The bound vacancy–hydrogen pair in Zr (#194) (hydrogen uptake from gaseous H$_2$ at a site bordered by 3 Zr, counting the cost of creating the vacancy) was studied in r²SCAN+rVV10 on rescaled r²SCAN geometries (remark: not checked against measurements), where its solution energy (without zero-point energy) equals 1.53 eV and its solution energy (with zero-point energy from r2SCAN) equals 1.58 eV.
Within RPBE on r²SCAN geometries, Si on N's site in Nb2N (P-31m) (the lowest of the inequivalent sites) (remark: not checked against measurements) is found to have a solution energy (against bulk Si and N2) of 3.93 eV.
Within r²SCAN on r²SCAN+rVV10 geometries, one Kr atom in FSG dielectric (SiOF) with [F] = 7 at.% (Si$_{36}$F$_8$O$_{68}$) (lowest-energy site in one cell, centered 3.3 Å from the nearest atom of the pristine glass, shortest contact Kr–F 3.32 Å) (remark: not checked against measurements; the glass is a bond-switching model) is found to have a solution energy (from the free gas, negative if bound) of -0.08 eV.
Within PBE0-D3(BJ) on r²SCAN+rVV10 geometries, one HCl molecule in hydrogenated amorphous carbon with 36 atomic percent hydrogen (simulated as C$_{96}$H$_{54}$) (most stable location in one simulation box, center-to-nearest-atom distance in undisturbed glass: 2.72 Å, shortest H···H contact: 2.26 Å) (remark: not checked against measurements; the glass is a bond-switching model; for the intact gas, which may also react with the glass) is found to have a solution energy (from the free gas, negative if bound) of -0.44 eV.
Within r²SCAN+rVV10 on rescaled r²SCAN geometries, H$_{i}$ in Pt (#225) (energetically most favorable site, gaseous H$_2$ as the H reservoir) (remark: run without spin, though r2SCAN would give the crystal moments) is found to have a solution energy (without zero-point energy) of 0.53 eV and a solution energy (with zero-point energy from r2SCAN) of 0.57 eV.
Within DD-PBE0 on r²SCAN geometries, an added Li atom in a-SiCN:H (H content 39 at.%) (charge state q = +1, electron chemical potential at midgap, average over the cells' most stable sites) (remark: not checked against measurements; the glass is a bond-switching model; the glass settled further in some cells) is found to have a solution energy (against a free Li atom) of -2.26 eV.
Within r²SCAN+rVV10 on rescaled r²SCAN geometries, the bound O–vacancy pair, with the vacancy on the N site, in titanium aluminum nitride (TiAlN$_2$) (#141) (O next to 3 Al and 3 Ti, including the vacancy's formation, O taken from O2 gas, removed N referred to the pure element) (remark: not checked against measurements) is found to have a solution energy (without zero-point energy) of -1.70 eV and a solution energy (with zero-point energy from r2SCAN) of -1.67 eV.
Ir interstitial in a-HfO$_2$ (charge state q = -1, electron chemical potential at midgap, average over the cells' most stable sites) was studied in HSE06 on r²SCAN geometries (remark: not checked against measurements; a learned potential made the glass; the glass settled further in some cells), where its solution energy (against a free Ir atom) equals -2.28 eV.
Cl trapped at a vacancy of Al in RuAl (Pm-3m) (Cl next to 8 Ru and 6 Al, including the vacancy's formation, Cl taken from Cl2 gas, removed Al referred to the pure element) was studied in r²SCAN+rVV10 on rescaled r²SCAN geometries (remark: not checked against measurements), where its solution energy (without zero-point energy) equals 4.12 eV and its solution energy (with zero-point energy from r2SCAN) equals 4.13 eV.
Sb interstitial in a-SiO$_2$ (charge state q = +1, electron chemical potential at midgap, average over the cells' most stable sites) was studied in DFT (r2SCAN) (remark: not checked against measurements; a learned potential made the glass), where its solution energy (against bulk Sb) equals 3.04 eV and its solution energy (against a free Sb atom) equals 0.50 eV.
The bound F–vacancy pair, with the vacancy on the Rh site, in intermetallic RhAl (#221) (F neighboring 2 Al, incl. Rh vacancy formation, μ_F from HF with H$_2$ as product, μ_Rh from pure Rh) was studied in r²SCAN+rVV10 on rescaled r²SCAN geometries (remark: not checked against measurements), where its solution energy (without zero-point energy) equals 2.85 eV and its solution energy (with zero-point energy from r2SCAN) equals 2.77 eV.
Within r²SCAN+rVV10 on rescaled r²SCAN geometries, F$_{i}$ in intermetallic ScAl (#221) (energetically preferred site, F with 2 Al and 4 Sc neighbors, referenced to F$_2$ gas) (remark: not checked against measurements) is found to have a solution energy (without zero-point energy) of -3.22 eV and a solution energy (with zero-point energy from r2SCAN) of -3.21 eV.
Within PBE0-D3(BJ) on r²SCAN+rVV10 geometries, one CO molecule in amorphous SiBCN with 8% H (modelled as Si28B24N54C8H10) (at one cell's lowest site, centred 2.71 Å from the nearest atom of the undisturbed glass, closest contact C to H 2.39 Å) (remark: not checked against measurements; the glass is a bond-switching model; for the intact gas, which may also react with the glass) is found to have a solution energy (from the free gas, negative if bound) of -0.33 eV.
Within r²SCAN+rVV10 on r²SCAN geometries, an isolated Zn atom dissolved in low-density a-SiO$_2$ (charge state 0, averaged over the lowest-energy site in each cell) (remark: not checked against measurements; the glass is a bond-switching model) is found to have a solution energy (against bulk Zn) of 1.37 eV and a solution energy (against a free Zn atom) of -0.31 eV.
Ni$_{Ti}$ in titanium silicide (TiSi$_2$) (#70) was studied in DFT (r2SCAN) (remark: not checked against measurements), where its solution energy (against bulk Ni and bulk Ti) equals 2.29 eV.
an extra Mo atom in borosilicate glass with four B to 15 Si (charge +3, Fermi level at mid-gap, mean over cells' lowest sites) was studied in PBEsol on r²SCAN geometries (remark: not checked against measurements; the glass is a bond-switching model), where its solution energy (against bulk Mo) equals 9.49 eV and its solution energy (against a free Mo atom) equals 2.38 eV.
Within PBE0-D3(BJ) on r²SCAN+rVV10 geometries, one Xe atom in amorphous SiO2 with one OH group to six Si (modelled as Si36O75H6) (at one cell's lowest site, centred 2.97 Å from the nearest atom of the undisturbed glass, closest contact Xe to O 3.22 Å) (remark: not checked against measurements; the glass is a bond-switching model) is found to have a solution energy (from the free gas, negative if bound) of -0.10 eV.
Within PBEsol on rescaled r²SCAN geometries, the bound H–vacancy pair, with the vacancy on the Ti site, in titanium nitride (TiN) (#225) (H coordinated by 1 N, vacancy formation energy included, H referenced to H$_2$ gas and removed Ti to elemental Ti) (remark: not checked against measurements) is found to have a solution energy (without zero-point energy) of 3.99 eV and a solution energy (with zero-point energy from r2SCAN) of 4.15 eV.
Ta$_{i}$ in hafnium nitride (HfN) (#225) was studied in PBEsol on r²SCAN geometries (remark: not checked against measurements), where its solution energy (against bulk Ta) equals 11.82 eV.
Within PBEsol on r²SCAN geometries, Ti interstitial in a-Ta$_{50}$N$_{32}$O$_{18}$ (atom relaxed after insertion at the largest voids, unweighted mean over sites) (remark: not checked against measurements; a learned potential made the glass; the glass settled further at some sites) is found to have a solution energy (against bulk Ti) of -1.70 eV.
B$_{i}$ in Rh (#225) (minimum-energy position, 6 Rh around B, α-B (rhombohedral) as the B source) was studied in RPBE on rescaled r²SCAN geometries (remark: the same calculation in r2SCAN missed its lab check on heats of solution), where its solution energy (without zero-point energy) equals -0.35 eV.
Ge$_{Ni}$ in nickel silicide (NiSi) (#62) was studied in PBEsol on r²SCAN geometries (remark: not checked against measurements), where its solution energy (against bulk Ge and bulk Ni) equals 3.38 eV.
Within r²SCAN on r²SCAN+rVV10 geometries, one Ar atom in borophosphosilicate glass with three B and two P to 14 Si (modelled as Si28B6P4O75) (at one cell's lowest site, centred 3.1 Å from the nearest atom of the undisturbed glass, closest contact Ar to O 3.19 Å) (remark: not checked against measurements; the glass is a bond-switching model) is found to have a solution energy (from the free gas, negative if bound) of -0.05 eV.
Ru interstitial in a-Zn$_2$SiO$_4$ (charge state q = +2, electron chemical potential at midgap, average over the cells' most stable sites) was studied in DFT (r2SCAN) (remark: not checked against measurements; a learned potential made the glass), where its solution energy (against bulk Ru) equals 2.13 eV and its solution energy (against a free Ru atom) equals -4.15 eV.